Computed values

RPA@r2SCAN predicts that Nb1 Os1 P1 in F4̄3m has a ΔEf of -0.36 eV atom⁻¹.
vdW-DF3-opt2 gives Cu10 In1 Sn1 in C2/m a ΔEf of 0.03 eV atom⁻¹.
LDA predicts that K2 O3 Zr1 in Cmmm has a ΔEf of -2.73 eV atom⁻¹.
PBEsol gives Fe1 Na1 S2 in C2/m (remark: not the ground state; doubtful) a ΔEf of -0.71 eV atom⁻¹.
PBEsol gives Al2 In1 Mg2 Rh1 in C2/m a ΔEf of -0.31 eV atom⁻¹.
r2SCAN predicts that V₂GaC MAX phase has a ΔEf of -0.62 eV atom⁻¹.
MS-B86bl gives Au2 Mg1 Ta1 in Pmmm a ΔEf of -0.34 eV atom⁻¹.
r2SCAN predicts that ordered SnSb₀.₅As₂.₅ in Fmm2 has a ΔEf of 0.01 eV atom⁻¹.